Within GGA-PBEsol, manganese diselenide (MnSe2) in Pa-3 (+1% equibiaxial strain in (001)) (remark: not the ground state) is found to have a magnetic moment of 0.35 μ_B/atom. Measurements on MnSe2 (P-3m1) find a saturation moment per atom of 1.3 μB (monolayer, film, approximate, MBE-grown on GaSe-seeded GaAs).
Within DFT-LDA, europium(II) selenide (EuSe) in Fm-3m (in the unit cell of EuS) is found to have a magnetic moment of 3.43 μ_B/atom. As measured, unstrained EuSe (NaCl type, Fm-3m) has a saturation moment per atom of 3.35 μB (0 K, ferromagnetic state in applied field).
Within PBE+U, V3MnO4F4 in Ama2 is found to have a magnetic moment of 0.83 μ_B/atom.
Sr3IrCr2O9 in C2/c was studied in PBE+U, where its magnetic moment equals 0.00 μ_B/atom.
nickel (Ni) in Fm-3m was studied in GGA-PBE, where its magnetic moment equals 0.67 μ_B/atom. When it is measured, the saturation moment per atom is 0.6 μB (bulk value).
Within GGA-PBEsol, Li2MnF5 in C2/c (remark: not the ground state) is found to have a magnetic moment of 0.50 μ_B/atom.
Within SCAN, MnFePd3Ni3 in P-4m2 is found to have a magnetic moment of 1.30 μ_B/atom.
Within r2SCAN meta-GGA, Cs2CoSe2O6 in C2/m is found to have a magnetic moment of 0.00 μ_B/atom.
CsNa3Mn2F12 in P-4m2 was studied in PBE+U, where its magnetic moment equals 0.33 μ_B/atom.
Cr3MnSi4 in R3 was studied in GGA-PBE (remark: doubtful), where its magnetic moment equals 0.35 μ_B/atom.
Y3CrB7 in Cmcm was studied in GGA-PBE, where its magnetic moment equals 0.07 μ_B/atom.
Within GGA-PBE, thortveitite-type manganese(II) pyrophosphate is found to have a magnetic moment of 0.91 μ_B/atom.
Pb2HfRuO6 in Fm-3m was studied in PW91, where its magnetic moment equals 0.20 μ_B/atom.
TiScO3 in P3m1 (pressurized to 5 GPa) was studied in r2SCAN meta-GGA, where its magnetic moment equals 0.20 μ_B/atom.
Within GGA-PBEsol, RhRuZn2 in Fm-3m is found to have a magnetic moment of 0.21 μ_B/atom.
Mn3Fe3Sn2 in P-6m2 was studied in GGA-PBEsol, where its magnetic moment equals 1.38 μ_B/atom.